Calculated properties

| compound | space group | system | method | remark | result |
|---|---|---|---|---|---|
| amorphous Ta₂O₅ with 4.7 OH/nm² | - | reaction O-[C3H9Si]* + HfCl4 → O-HfCl3* + [C3H9Si]Cl at a full inhibitor layer of (dimethylamino)trimethylsilane (bound by SiMe3(NMe2) + H* → SiC3H9* + C2H7N; 3.9 per nm²), cell footprint 1.27 nm² | r2SCAN+rVV10 | not checked against measurements; one patch of a glass that a learned potential made; the slab has a lower form | ΔEr for forming the adsorbed products from the non-interacting reactants 0.70 eV; reaction energy including product desorption, relative to the separated reactants 0.10 eV |
| Cu2O | Pn-3m | In migration by the interstitial mechanism, path: the lowest for long-range travel, charge +1 | r2SCAN | not checked against measurements | migration barrier 0.42 eV |
| polar orthorhombic (space group No. 29) Hf₀.₅Zr₀.₅O₂ co-substituted with La (6.25% of cation sites) and Al (6.25% of cation sites) plus compensating O-site vacancies (3.12% of O sites) | - | zero stress, single Hf₁₄Zr₁₄La₂Al₂O₆₂ SQS, lowest-energy unconstrained switching path found, 32 f.u. reversed | r2SCAN+rVV10 | not checked against measurements; the polar phase is strongly distorted; the path passes a structure below both polar states | ferroelectric switching energy barrier 5.5 meV per formula unit |
| CaF2-type NiSi₂ | - | - | r2SCAN + Boltzmann transport with electron-phonon scattering | this method missed its lab check | resistivity due to electron-phonon scattering at 295 K 11.5 micro-ohm cm; electron mean free path at 295 K, ρλ/ρph 12.0 nm |
| pristine surface of amorphous InGaZnO₄ | - | C atom (in C3H9Si; bonded to 3 H and Si; one of 3 alike) of reacted SiMe3Cl (split into C3H9Si (on O) and Cl (on Zn)), at a coverage of 0.86/nm² | HSE06 ΔSCF on r2SCAN+rVV10 geometries | not checked against measurements; one small patch, and a learned potential made the glass; other products may be lower | ΔBE(C 1s) vs. C bonded to 3 H and 1 Si in Me3SiCl(g) 0.13 eV |
| (0001) surface of β-Si₃N₄ with NH₂ and NH coverages of 6.0 and 6.0 nm⁻² | - | C atom (in C5H13O2Si; bonded to 3 H and O; 2.1 Å above the adsorbate-free surface's top heavy atom) of the adsorbed product of the step N-H* + Si(nPr)(OMe)3 → N-Si(nPr)(OMe)2* + MeOH, at a coverage of 0.67/nm² | HSE06 ΔSCF on r2SCAN+rVV10 geometries | not checked against measurements; the product may have lower forms | core-level C 1s binding-energy shift (relative to C bonded to 3 H and O in gaseous Si(nPr)(OMe)3) -1.67 eV |
| intralayer Zr interstitial in free-standing monolayer 1T-ZrS₂ | - | - | rev-vdW-DF2 | a carrier spreads over the cell; such values missed their lab check | (+1/+2) defect level above the top of the valence band 0.64 eV; (+1/+2) defect level below the bottom of the conduction band 0.50 eV; CTL (+2/+1) w.r.t. vacuum -5.95 eV |
| sinoite (Si₂N₂O) | - | C_N–V_O pair, charge -1, atom: Si with 1 C at 1.76 Å and 2 N at 1.77 to 1.79 Å, 1.4 Å from the defect | r2SCAN | - | ground-state Bader charge of Si 2.38 e; Δq_Bader(Si) relative to the pristine bulk -0.75 e |
| OH-terminated m-ZrO₂(-111) (4.5 bridging OH nm⁻²) | - | N atom (in C12H33HfN4; bonded to 2 C and Hf; one of 2 alike) of reacted Hf(NEtMe)4 (turned into C12H33HfN4 (with H from the slab, on O and Zr)), at a coverage of 0.75/nm² | HSE06 ΔSCF on r2SCAN+rVV10 geometries | not checked against measurements; other products may be lower | XPS chemical shift of N 1s referenced to N bonded to 2 C and one Hf in TEMAHf vapor -0.52 eV |
| (2×1)-reconstructed Si(100) surface with one Si–OH and one Si–H per dimer, all Si–OH on the same side of the row | - | O atom (in a molecule with no bond to the surface; bonded to C; accepting an H bond from O) of intact adsorbed HCOOH, at a coverage of 0.85/nm² | r2SCAN ΔSCF on r2SCAN+rVV10 geometries | not checked against measurements; at best metastable, as a reacted form is lower | initial-state term of ΔEB(O 1s) relative to O attached to C in HCOOH gas 0.04 eV |
| gas-phase reaction Ge(OMe)4 + NH3 → Ge(NH2)(OMe)3 + MeOH | - | - | CCSD(T)//PBE0-D3(BJ) | not checked against measurements | reaction enthalpy ΔHr at T = 298 K 22.8 kJ mol⁻¹ |
| ZnO in the wurtzite structure | - | (0001) thin film under 0% biaxial strain | HSE06 on r2SCAN+rVV10 geometries | this method missed its lab check | computed energy gap 2.57 eV |
| hydroxylated bixbyite In2O3(111), with 3.4 bridging OH per nm² | - | reaction O-H* + ZnMe2 → O-ZnMe* + CH4 (first ligand exchange), 1.78 nm² cell | ωB97M-V//r2SCAN+rVV10 | r2SCAN+rVV10 missed its lab check on barriers | activation barrier from an intermediate 1.08 eV; saddle-point energy relative to the separated reactants 0.01 eV; reverse barrier from the adsorbed products 0.91 eV; overall activation energy, largest rise from any state to a later one, with desorption included 1.08 eV |
| the reaction 1/3 Al(C2H5)3(g) + IrCl(CO)3(g) → Ir(s) + 1/3 AlCl3(g) + 1/2 C2H4(g) + 1/2 C2H6(g) + 3 CO(g) | - | - | rev-vdW-DF2 | this method missed its lab check, putting depositions too far uphill | electronic contribution to the reaction energy 1.00 eV; free energy change of the reaction at 200 °C, 1 bar of each gas -1.08 eV; free energy change of the reaction at 300 °C, 1 bar of each gas -1.48 eV; free energy change of the reaction at 400 °C, 1 bar of each gas -1.86 eV |
| 4H-SiC | P63mc | Mn on Si's site, 4H polytype, charge +1, spin 1, on the hexagonal site of Si, about C3v symmetry, nucleus: Si with 4 C at 1.87 to 1.90 Å, 3.11 Å from the atom with the most spin, mean of 3 alike | HSE06 | may be spin-contaminated; the isotropic part lacks core polarization | isotropic HFCC of ²⁹Si -10.6 MHz; ²⁹Si anisotropic HFCC A_aniso (A∥ = A_iso + 2A_aniso) -1.01 MHz |
| gaseous propane (C3H8) | - | C atom (bonded to 3 H and C; one of 2 alike), free gas-phase molecule | r2SCAN on r2SCAN+rVV10 geometries | - | ground-state Bader charge of C 0.05 e; Bader charge of C with the core hole (hole charge included) -1.12 e |
| gas-phase dissociative electron attachment e⁻ + BH2(SMe) → BH(SMe) + H⁻ | - | - | r2SCAN-D4//ωB97X-D3(BJ) | not checked against measurements | 0 K thermochemical threshold energy 3.50 eV |
| orthorhombic Lu-Ni-Sn compound LuNiSn | Pnma | r2SCAN cell and atomic positions, with c > a > b | LAK | - | Fermi velocity averaged over the Fermi surface 5.35 ×10⁵ m/s |
| the gas-phase dissociation InH(OMe) → InH + OCH3 | - | - | B2GP-PLYP-D3(BJ)//ωB97X-D3(BJ) | not checked against measurements | ΔE_diss(0 K) 1.83 eV |
| SiHCl₃/Rh(111), clean surface | - | coverage 1.01 per nm², reacted: split into SiCl2 (on Rh), H (on Rh) and Cl (on Rh), 1 Si-H and 1 Si-Cl bonds opened | vdW-DF2 | the same calculation in r2SCAN+rVV10 missed its lab check; other products may be lower | energy of reactive adsorption from the gas phase, negative for exothermic adsorption -1.79 eV |
| the gas-phase reaction Al(N(CH3)2)2(EtCp) → Al(cyclo[C(CHCH3)CHCHCHCH])(N(CH3)2) + HN(CH3)2 | - | - | CCSD(T)//PBE0-D3(BJ) | the same calculation in ωB97M-V missed its lab check on main-group barriers; the saddle lies below the separated products | enthalpy of activation at 298 K for a single step 150.7 kJ mol⁻¹ |
| monoclinic HfO₂ | - | Al_Hf–V_O pair, charge-state-specific ground-state geometry | DD-r2SCAN | the supercell may bias an open shell's anisotropy; not checked against measurements | biaxial strain coefficient of the formation energy, (001) plane, tensile strain positive, charge state q = 0 118 meV/%; ∂E_form/∂ε for [100] uniaxial loading with free lateral relaxation, tensile strain positive, charge 0 8 meV/% |
| exchange reaction Ni(CH₂CHCH₂)₂(g) + AlH₃(g) → NiH(CH₂CHCH₂)(g) + AlH₂(CH₂CHCH₂)(g) | - | - | ωB97X-D3(BJ) | - | entropy of the singlet transition state for step 2 of 2 relative to the separated reactants at 298 K and 1 bar -158.9 J/(mol K); ΔE_ZPE (separated reactants → transition state of singlet step 2 of 2) 14.0 kJ mol⁻¹ |
| cubic W | Im-3m | Iᵢ, minimum-energy I site, 9 W in the coordination shell, with W dislodged from host lattice sites | r2SCAN | - | net Bader charge of iodine -0.60 e; V_Bader(I) 17.7 Å³ |
| gaseous CrCp2 | - | name: bis(cyclopentadienyl)chromium | ωB97M-V without VV10//ωB97X-D3(BJ) | - | electric dipole moment 0.01 D |
| C | Fd-3m | vacancy of C next to a vacancy of C, charge +1, spin 1/2, about Cs symmetry, nucleus: C with 3 C at 1.49 to 1.51 Å, 3.1 Å from the atom with the most spin | HSE06 | may be spin-contaminated | isotropic ¹³C hyperfine coupling constant -65.5 MHz; anisotropic ¹³C HFC A_aniso (A∥ = A_iso + 2A_aniso) -24.3 MHz; spin density integrated over the atom's Voronoi cell -0.242 electrons; s-orbital spin population in the atom's PAW sphere -0.014 electrons; spin-up minus spin-down p occupation in the atom's PAW sphere -0.139 electrons |
| gaseous MoCl4(OtBu)⁻ | - | triplet, anion of: (tert-butoxo)tetrachloromolybdenum | ωB97X-D3(BJ) | - | largest angle subtended at Mo by Cl and O 116 ° |
| amorphous Ga-Zn-O with Ga:Zn = 1:5 | - | O atom (bonded to 1 Ga and 2 Zn; 2.92 Å from the defect) at an O vacancy holding one H (charge -1; as H on metal; the missing O was bonded to 4 Zn; nearest metals Zn at 1.4 Å, Zn at 1.6 Å, Zn at 1.8 Å, Zn at 2.2 Å and Zn at 3.6 Å) | r2SCAN | such values missed their lab check; a learned potential made the glass; metals trap two of the electrons, and in HSE06 such forms are almost never as stable as charge +1; the sign means little, as η is near 1 | nuclear quadrupole coupling constant C_Q of ¹⁷O -4.77 MHz; electric-field-gradient (EFG) asymmetry η 0.94 |
| Mo(110)/TiN/Mo(110) heterostructure with bcc Mo and a melt-and-quench TiN layer of about 5 Å | - | small samples, N = 3, lowest-energy one taken, film stack named from the bottom layer upward, close-packed directions parallel | RPBE | the same calculation in r2SCAN missed its lab check; a learned potential made the glass; the film has reacted with the leads | W_sep,rigid at the weakest cut 4.29 J/m^2; relaxed work of separation at the weakest unrelaxed cut 2.96 J/m^2; unrelaxed separation work between the underlying Mo and the TiN 4.76 J/m^2; rigid work of separation between the TiN and the upper Mo 4.53 J/m^2 |
| Bi-doped monoclinic HfO₂ (P21/c) with Bi on 6.25% of cation sites and charge-compensating vacancies on 1.56% of O sites | - | 0 GPa, Hf₃₀Bi₂O₆₃ quasirandom supercell, single configuration | PBEsol | not checked against measurements | relative energy (polar Pca2_1 phase = 0) -40.3 meV per formula unit |
| gas-phase electron-impact dissociative ionization TiF₂(NH₂) + e⁻ → NH₂⁺ + TiF₂ + 2e⁻ | - | - | r2SCAN-D4//ωB97X-D3(BJ) | not checked against measurements | 0 K thermochemical threshold energy 15.18 eV |
| Kr–Ag pair (neutral atoms, isolated) | - | lowest unrestricted SCF solution located | scalar-relativistic CCSD(T) | unlike r2SCAN's | number of excess majority-spin electrons at a distance of 0.5 Å 1 |